Task: estimate the r²SCAN result for Zn2GeO4 [R-3].
Answer: highest polar longitudinal frequency 814 cm-1

Q: What does r2SCAN and r2SCAN+rVV10 give for F1 P1 S3 [No. 7]?
A: The highest polar longitudinal frequency is 879 cm-1.

Q: What does r²SCAN give for Al1 F9 Sc2 [No. 164]?
A: The highest polar longitudinal frequency is 729 cm-1.

Task: estimate the r²SCAN result for Ag2 F8 Sr1 [No. 97].
Answer: highest polar longitudinal frequency 631 cm-1

Q: What does r2SCAN and r2SCAN+rVV10 give for BaCu2Te2 [Pnma]?
A: The highest polar longitudinal frequency is 173 cm-1.

Task: estimate the r2SCAN and r2SCAN+rVV10 result for Ag1 In1 Te3 Zn1 [No. 8].
Answer: highest polar longitudinal frequency 200 cm-1

Q: What does r²SCAN give for B2 O6 Rb1 Sb1 [No. 9]?
A: The highest polar longitudinal frequency is 1491 cm-1.

Task: estimate the r2SCAN and r2SCAN+rVV10 result for ordered InSe$_{0.75}$S$_{0.25}$ [No. 186].
Answer: highest polar longitudinal frequency 270 cm-1

Q: What does r²SCAN give for KDy(CO3)2 [C2/c]?
A: The highest polar longitudinal frequency is 1657 cm-1.

Task: estimate the r²SCAN result for ordered In$_{1.5}$Ga$_{0.5}$O$_{3}$ [No. 36].
Answer: highest polar longitudinal frequency 708 cm-1

Task: estimate the r²SCAN result for hexagonal Cs$_{2}$NaGaF$_{6}$.
Answer: highest polar longitudinal frequency 513 cm-1

Task: estimate the r²SCAN result for Rh1 S1 Sb1 [No. 198].
Answer: highest polar longitudinal frequency 345 cm-1

Task: estimate the r²SCAN result for ordered Ga$_{0.75}$Al$_{0.25}$P [No. 121].
Answer: highest polar longitudinal frequency 463 cm-1

Experiment gives O2 Zr1 (fluorite, Fm-3m) a zone-centre LO phonon of 680 cm⁻¹.
Q: What does r²SCAN give for O2 Zr1 [No. 29]?
A: The highest polar longitudinal frequency is 792 cm-1.

Task: estimate the r²SCAN result for Ge1 H2 K3 N1 O3 [No. 2].
Answer: highest polar longitudinal frequency 3365 cm-1

Q: What does r²SCAN give for SrGe2B2O8 [Pnma]?
A: The highest polar longitudinal frequency is 1138 cm-1.

Task: estimate the r²SCAN result for Bi1 Lu1 O3 [No. 62].
Answer: highest polar longitudinal frequency 595 cm-1

Task: estimate the r2SCAN and HSE06 result for CoC$_{2}$N$_{4}$H$_{2}$ [No. 58].
Answer: highest polar longitudinal frequency 3459 cm-1

Task: estimate the r²SCAN result for Ge1 S6 Si2 [No. 15].
Answer: highest polar longitudinal frequency 587 cm-1

Task: estimate the r2SCAN and r2SCAN+rVV10 result for Cs2CuNbSe4 [Fddd].
Answer: highest polar longitudinal frequency 337 cm-1

Task: estimate the r2SCAN and r2SCAN+rVV10 result for Ag2 Al1 Sb1 Te4 [No. 82].
Answer: highest polar longitudinal frequency 300 cm-1

Q: What does r²SCAN give for Hf1 La1 O6 Sb1 [No. 149]?
A: The highest polar longitudinal frequency is 683 cm-1.

Task: estimate the r2SCAN and r2SCAN+rVV10 result for Ag2 In2 Se6 Si1 [No. 9].
Answer: highest polar longitudinal frequency 463 cm-1

Q: What does r2SCAN and r2SCAN+rVV10 give for Ag2 F2 O5 P2 [No. 15]?
A: The highest polar longitudinal frequency is 1294 cm-1.